First-principles data

* SrAgP (space group P-6m2): MS-PBEl DOS within ~0.2 eV of EF 0.159 states/eV per atom, Fermi velocity averaged over the Fermi surface 3.322 10⁵ m/s
* Nb2IrPt5 (space group I4/mmm), -2% uniaxial strain along [100]: HSE06 hybrid DFT DOS within ~0.2 eV of EF 0.682 states/eV per atom, energy relative to the unstrained structure 6.710 meV per atom, σ (uniaxial, tension positive) -7.570 GPa
* Zr2Ir3Cd2 (space group R-3m), +2.4% uniaxial strain along [1-100]: HSE06 hybrid DFT DOS within ~0.2 eV of EF 0.407 states/eV per atom, energy relative to the unstrained structure 5.396 meV per atom, σ (uniaxial, tension positive) 3.638 GPa
* BaNi3Ag2 (space group P6/mmm): vdW-DF2 DOS within ~0.2 eV of EF 1.112 states/eV per atom
* Ti3ZnC (space group P63/mmc): HSE06 hybrid DFT DOS within ~0.2 eV of EF 0.490 states/eV per atom
* IrNiSn4 (space group P4/mmm): HISS DOS within ~0.2 eV of EF 0.233 states/eV per atom
* Sc3InO (space group Pm-3m): HISS+SOC DOS within ~0.2 eV of EF 0.574 states/eV per atom
* HfTiZnCu (space group P4mm): r2SCAN meta-GGA DOS within ~0.2 eV of EF 0.345 states/eV per atom, Fermi velocity averaged over the Fermi surface 4.831 10⁵ m/s, direction-averaged Drude plasma frequency 3.694 eV, ab-plane unscreened plasma frequency 4.180 eV, ħω_p,c 2.446 eV, ⟨ρλ⟩ (orientational average) 19.02 10⁻¹⁶ Ω m²
* Nb2Ni3Co (space group R-3m), at 10 GPa: optB88-vdW DOS within ~0.2 eV of EF 1.582 states/eV per atom
* CsNaO2Cl (space group Cm): WC DOS within ~0.2 eV of EF 1.571 states/eV per atom
* Ta2Ti2CN3 (space group Pm), on the lattice of Ta2W2CN3: r2SCAN meta-GGA DOS within ~0.2 eV of EF 0.319 states/eV per atom, spin polarisation near the Fermi level 12.30 %, highest spin moment of any atom 0.587 Bohr magnetons
* Pb2Ge3 (space group R-3m): r2SCAN meta-GGA DOS within ~0.2 eV of EF 0.280 states/eV per atom
* Pd4Ni (space group I4/mmm), +2% uniaxial strain along [110]: r2SCAN meta-GGA DOS within ~0.2 eV of EF 1.035 states/eV per atom, spin polarisation near the Fermi level -60.12 %, highest spin moment of any atom 1.108 Bohr magnetons, energy relative to the unstrained structure 2.197 meV per atom, σ (uniaxial, tension positive) 2.504 GPa
* V4InSiC2 (space group P-6m2): HSE06 hybrid DFT DOS within ~0.2 eV of EF 0.372 states/eV per atom
* TiPTe (space group Immm): r²SCAN+rVV10 DOS within ~0.2 eV of EF 0.107 states/eV per atom
* Ta2AgPdAl2 (space group C2/m), on the lattice of Ta2CuPdAl2: r²SCAN+rVV10 DOS within ~0.2 eV of EF 0.550 states/eV per atom